DFT results

Al<sub>2</sub>Fe<sub>2</sub>La<sub>2</sub>C in C2/m, #12, (010) facet, film thickness 4.2 Å / HISS+SOC (remark: doubtful: it includes the strain energy of another functional's geometry) / specific surface energy: 1.55 J m⁻²
CrLi<sub>2</sub>NaO<sub>4</sub> in I-42m, #121, (100) facet, film thickness 12.5 Å / WC (remark: doubtful: it includes the strain energy of another functional's geometry) / specific surface energy: 0.73 J m⁻²
Cd4HgS4Se in Cm, (010) surface, 4.2 Å film / r²SCAN / specific surface energy: 0.33 J m⁻²
In<sub>5</sub>Rh<sub>2</sub>Ba in Immm, #71, (010) facet, film thickness 7.8 Å / GGA-PBEsol / specific surface energy: 0.94 J m⁻²
Al<sub>3</sub>Mo<sub>5</sub> in I4/mcm, #140, (001) facet, film thickness 11.1 Å / r²SCAN / specific surface energy: 2.45 J m⁻²
Ni<sub>4</sub>YbAs<sub>2</sub> in P4<sub>2</sub>/mnm, #136, (001) facet, film thickness 5.5 Å / GGA-PBEsol / specific surface energy: 1.77 J m⁻²
Y2Cu2GeSn in P3m1, (11-20) surface, 6.5 Å film / BEEF-vdW (remark: doubtful: it includes the strain energy of another functional's geometry) / specific surface energy: 1.31 J m⁻²
GaRuMg in I4mm, #107, (110) facet, film thickness 13.5 Å / HSE (remark: doubtful: it includes the strain energy of another functional's geometry) / specific surface energy: 1.63 J m⁻²